Calculated properties

Calculations on a Sb atom (in C8H23OSb2Si2; bonded to O and Sb, and to O of the surface) of the adsorbed product of the step O-Sb(OEt)2* + Sb(SiMe3)3 → O-Sb(OEt)(Sb(SiMe3)2)* + SiMe3(OEt) (earlier: Sb(OEt)3 binds at O-H and loses OEt as EtOH) on (101) surface of α-cristobalite SiO2 with a single-silanol density of 4.9 nm⁻² (coverage 0.61 per nm²) with HSE06 ΔSCF on r2SCAN+rVV10 geometries (remark: its lab check passed, but had no case like this; its calibration, in a metal, may not carry over; the product may have lower forms; less sure, as electrons probably drifted into a level that the hole pulls down) yield a BE(Sb 3d5/2) relative to E_vac of the surface prior to adsorption (single-line experimental calibration) of 535.56 eV.